Sb₂S₃, 2D slab; PBEsol; VBM depth below vacuum: 5.4 eV
K2Pb2AsSb (P3m1), (11-20) surface, 8.8 Å film; HSE06; VBM depth below vacuum: 2.9 eV
BaYCuSe3 (P21/m), (010) surface, 4.1 Å film; HSE06; VBM depth below vacuum: 5.5 eV
(11-20)-oriented MgPb₄S₂Se₃ surface (R3m), film 8.3 angstroms in thickness; LDA (remark: doubtful: the cells may differ in a second way, such as a distortion that only some of them made, so their differences needn't come from the stated change); VBM depth below vacuum: 5.1 eV